Computed values

crystal & space group & case & functional & calculated G0W0 band gap used for the scissor correction of the spectrum [eV] & lab value \\
\hline
chalcopyrite LiInSe$_{2}$ & I-42d & gap: G0W0, wavelength: 589, thickness: 500 & G0W0 from r2SCAN & 3.12 & LiInSe2 (Pna21): band gap = 2.83 eV (298 K) \\
In$_{2}$Te$_{3}$ & Cc & gap: G0W0, wavelength: 589, thickness: 500 & G0W0 from r2SCAN & 1.50 & In2Te3 (α, F-43m): band gap = 1.2 eV (0 K) \\
SrHgSb$_{2}$O$_{7}$ & Imma & gap: G0W0, wavelength: 589, thickness: 500 & G0W0 from r2SCAN & 3.23 & - \\